Computed values

Task: estimate the HSE06 result for In on Si's site in diamond cubic Si (space group Fd-3m) (charge 0, spin 1/2, about Cs symmetry, nucleus: In with 4 Si at 2.52 to 2.60 Å, part of the defect, 2.6 Å from the atom with the most spin) (remark: the cell is far too small for this state).
Answer: Voronoi spin population of the atom 0.073 electrons, site-projected net spin of p character (PAW sphere) 0.093 electrons and atomic d spin population ρ_d (PAW sphere) 0.013 electrons